DFT results

formula, case, functional, remark, "core-level Hf 4f7/2 binding energy (from the vacuum level of the adsorbate-free surface, calibrated to one measured line) [eV]"
F-terminated amorphous HfO2 (6.7 F nm⁻²), "surface Hf atom (bonded to 3 O and 3 F, and to N of the adsorbate; 2.7 Å below the adsorbate-free surface's top heavy atom) beside intact adsorbed HNMe2, coverage 0.84 per nm²", HSE06 ΔSCF on r²SCAN+rVV10 geometries, "its lab check passed, but had no case like this; one small patch, and a learned potential made the glass; the surface is metastable, as it has a lower form; its calibration, in a metal, may not carry over; a bond of the surface opens; less sure for a transition metal in a compound", 22.48